Relaxed structures from a DFT study of Ag on Ga's site in GaAs (F-43m)

They can include metastable forms, forms that only their symmetry keeps from distorting, and reference structures, such as a clean host or a free molecule. Many lattices were held, and may come from another functional. Learned potentials proposed many of the starting structures, and made any amorphous part.

A supercell with the defect (1 Ag, 108 As and 107 Ga atoms, charge -2), relaxed in r2SCAN:
216
Lattice="0 0 -17.0037 17.0042 0 0 0 -17.0043 0" pbc="T T T"
Ga 5.681 -11.323 -16.999
Ga 11.323 -5.681 -16.999
Ga 2.834 -14.173 -16.95
Ga 14.171 -2.833 -16.949
As 1.448 -15.552 -15.559
As 7.081 -15.587 -15.588
As 12.772 -15.591 -15.589
As 9.921 -12.754 -15.586
As 15.591 -12.772 -15.589
As 4.276 -12.727 -15.586
As 1.416 -9.922 -15.588
As 7.092 -9.911 -15.584
As 12.754 -9.921 -15.586
As 4.249 -7.082 -15.587
As 9.911 -7.093 -15.584
As 15.587 -7.081 -15.588
As 12.727 -4.276 -15.586
As 1.412 -4.229 -15.592
As 7.082 -4.249 -15.587
As 4.231 -1.412 -15.592
As 9.922 -1.416 -15.588
As 15.55 -1.448 -15.556
Ga 2.829 -16.95 -14.177
Ga 0.056 -14.173 -14.173
Ga 5.666 -14.166 -14.166
Ga 11.351 -14.184 -14.183
Ga 14.184 -11.352 -14.183
Ga 2.838 -11.337 -14.166
Ga 8.505 -11.339 -14.17
Ga 0 -8.502 -14.172
Ga 5.665 -8.498 -14.171
Ga 11.338 -8.505 -14.17
Ga 2.819 -5.651 -14.185
Ga 8.498 -5.665 -14.171
Ga 14.166 -5.667 -14.166
Ga 5.651 -2.819 -14.185
Ga 11.337 -2.838 -14.166
Ga 16.949 -2.828 -14.176
Ga 14.173 -0.054 -14.171
Ga 8.502 0 -14.172
As 9.92 -15.586 -12.754
As 15.591 -15.589 -12.773
As 7.089 -12.751 -12.751
As 12.757 -12.757 -12.756
As 4.253 -9.915 -12.751
As 9.92 -9.92 -12.752
As 15.586 -9.921 -12.754
As 1.417 -7.082 -12.755
As 7.083 -7.083 -12.753
As 12.751 -7.089 -12.751
As 9.915 -4.253 -12.751
As 4.246 -4.246 -12.758
As 1.412 -1.412 -12.775
As 7.082 -1.417 -12.755
As 4.274 -15.587 -12.73
As 1.418 -12.728 -12.728
As 15.586 -4.274 -12.73
As 12.728 -1.417 -12.728
Ga 14.184 -14.184 -11.35
Ga 2.818 -2.818 -11.353
Ga -0.001 0.001 -11.356
Ga 5.679 -16.998 -11.325
Ga 2.838 -14.166 -11.337
Ga 8.505 -14.17 -11.338
Ga 0.004 -11.324 -11.323
Ga 5.668 -11.336 -11.336
Ga 11.342 -11.342 -11.34
Ga 2.833 -8.498 -11.339
Ga 8.502 -8.502 -11.338
Ga 14.17 -8.505 -11.338
Ga 5.662 -5.662 -11.342
Ga 11.336 -5.668 -11.336
Ga 16.998 -5.679 -11.325
Ga 8.498 -2.833 -11.339
Ga 14.166 -2.838 -11.337
Ga 11.324 -0.005 -11.323
As 1.416 -15.587 -9.923
As 7.092 -15.584 -9.912
As 12.754 -15.587 -9.92
As 4.253 -12.751 -9.915
As 9.921 -12.753 -9.92
As 15.587 -12.754 -9.92
As 1.42 -9.911 -9.912
As 7.086 -9.918 -9.918
As 12.753 -9.921 -9.92
As 4.251 -7.083 -9.921
As 9.918 -7.086 -9.918
As 15.584 -7.092 -9.912
As 7.083 -4.251 -9.921
As 12.751 -4.253 -9.916
As 1.417 -4.249 -9.922
As 4.249 -1.417 -9.922
As 9.911 -1.42 -9.912
As 15.588 -1.416 -9.923
Ga 0.001 -14.173 -8.501
Ga 5.666 -14.17 -8.499
Ga 11.339 -14.171 -8.504
Ga 2.834 -11.339 -8.499
Ga 8.503 -11.338 -8.501
Ga 14.171 -11.339 -8.504
Ga -0.001 -8.502 -8.502
Ga 5.666 -8.502 -8.502
Ga 11.338 -8.503 -8.502
Ga 2.833 -5.665 -8.506
Ga 8.502 -5.666 -8.502
Ga 14.17 -5.666 -8.499
Ga 0 -2.831 -8.502
Ga 5.665 -2.833 -8.506
Ga 11.339 -2.834 -8.499
Ga 2.831 0 -8.502
Ga 8.502 0.001 -8.502
Ga 14.173 -0.001 -8.501
As 4.25 -15.586 -7.084
As 9.913 -15.585 -7.091
As 15.589 -15.589 -7.081
As 1.418 -12.754 -7.083
As 7.084 -12.752 -7.083
As 12.752 -12.752 -7.087
As 4.252 -9.92 -7.084
As 9.919 -9.919 -7.085
As 15.585 -9.913 -7.091
As 1.42 -7.093 -7.093
As 7.086 -7.086 -7.086
As 12.752 -7.084 -7.083
As 4.253 -4.253 -7.089
As 9.92 -4.252 -7.084
As 15.586 -4.25 -7.084
As 1.416 -1.416 -7.082
As 7.092 -1.42 -7.093
As 12.754 -1.418 -7.083
Ga 11.325 -16.999 -5.679
Ga 2.821 -14.184 -5.653
Ga 8.5 -14.171 -5.665
Ga 14.168 -14.168 -5.664
Ga 5.664 -11.341 -5.663
Ga 11.337 -11.337 -5.667
Ga 16.999 -11.326 -5.679
Ga 2.834 -8.505 -5.666
Ga 8.503 -8.503 -5.666
Ga 14.171 -8.5 -5.665
Ga 0.005 -5.681 -5.68
Ga 5.668 -5.668 -5.668
Ga 11.341 -5.664 -5.663
Ga 2.838 -2.838 -5.667
Ga 8.505 -2.834 -5.666
Ga 14.184 -2.821 -5.653
Ga 5.681 -0.005 -5.68
Ga 0.001 -0.001 -5.648
As 7.084 -15.587 -4.25
As 12.731 -15.59 -4.273
As 9.917 -12.752 -4.252
As 15.59 -12.732 -4.272
As 1.418 -9.921 -4.25
As 7.084 -9.921 -4.252
As 12.752 -9.917 -4.252
As 4.253 -7.088 -4.254
As 9.921 -7.084 -4.252
As 15.587 -7.084 -4.25
As 1.417 -4.276 -4.276
As 7.088 -4.253 -4.254
As 4.276 -1.418 -4.277
As 9.921 -1.418 -4.25
As 1.415 -15.591 -4.232
As 4.248 -12.757 -4.247
As 12.757 -4.248 -4.247
As 15.591 -1.415 -4.232
Ga 14.176 -16.955 -2.83
Ga 5.653 -14.184 -2.82
Ga 11.341 -14.168 -2.836
Ga 16.954 -14.177 -2.829
Ga 2.82 -11.352 -2.82
Ga 8.5 -11.339 -2.833
Ga 14.168 -11.34 -2.836
Ga 0 -8.503 -2.831
Ga 5.666 -8.505 -2.834
Ga 11.339 -8.5 -2.833
Ga 2.838 -5.666 -2.838
Ga 8.505 -5.666 -2.834
Ga 14.184 -5.653 -2.82
Ga 0.055 -2.832 -2.83
Ga 5.667 -2.838 -2.838
Ga 11.351 -2.821 -2.82
Ga 2.833 -0.055 -2.832
Ga 8.503 -0.001 -2.831
As 1.446 -1.444 -1.451
As 4.232 -15.59 -1.415
As 9.923 -15.589 -1.416
As 15.556 -15.558 -1.449
As 1.415 -12.773 -1.413
As 7.084 -12.754 -1.418
As 12.732 -12.733 -1.415
As 4.25 -9.92 -1.418
As 9.913 -9.913 -1.42
As 15.588 -9.923 -1.416
As 1.416 -7.081 -1.417
As 7.092 -7.092 -1.42
As 12.754 -7.084 -1.418
As 4.273 -4.273 -1.418
As 9.92 -4.25 -1.418
As 15.59 -4.232 -1.414
As 7.081 -1.416 -1.417
As 12.772 -1.415 -1.414
Ga 14.177 -14.177 -0.05
Ga 2.827 -2.827 -0.055
Ga 8.503 -14.173 0
Ga 0.001 -11.356 0.001
Ga 11.326 -11.326 -0.005
Ga 2.831 -8.502 0
Ga 8.502 -8.502 -0.001
Ga 14.173 -8.503 0
Ga 5.679 -5.679 -0.007
Ga 0 -5.649 0
Ga 8.502 -2.831 0
Ga 5.649 0.001 -0.001
Ga 11.356 -0.001 0.001
Ag 17.001 0.002 0.001
